Computed values

Formula, Space group, System, Functional, Remark, Result
monoclinic HfO2, P21/c, "La on Hf's site next to interstitial Li, charge +2, spin 1, about C1 symmetry, nucleus: Hf with 7 O at 2.01 to 2.38 Å and 1 Li at 2.78 Å, 3.96 Å from the atom with the most spin", DD-PBE0 on HSE06 geometries, -, local spin population from Voronoi analysis -0.013 electrons
4H-SiC, P6_3mc, "boron atom occupying a carbon lattice site neighboring interstitial fluorine, 4H polytype, charge -1, spin 1/2, on the quasi-cubic site of C, about Cs symmetry, nucleus: Si with 3 C at 1.87 to 1.90 Å and 1 B at 1.91 Å, 1.91 Å from the atom with the most spin", hybrid DFT (HSE06), this charge is never the stable one, local spin population from Voronoi analysis 0.046 electrons; net s-electron spin within the atom's projector augmented-wave sphere 0.003 electrons; p contribution to the site's PAW-sphere spin magnetisation 0.017 electrons; integrated d spin density inside the atomic PAW sphere 0.011 electrons
diamond cubic Si, Fd-3m, "substitutional selenium atom neighboring interstitial oxygen, charge +1, spin 1/2, about Cs symmetry, nucleus: Si with 1 O at 1.60 Å, 2 Si at 2.32 Å and 1 Se at 2.44 Å, 4.09 Å from the atom with the most spin", DD-PBE0 on HSE06 geometries, probably depends on the cell's size, local spin population from Voronoi analysis 0.062 electrons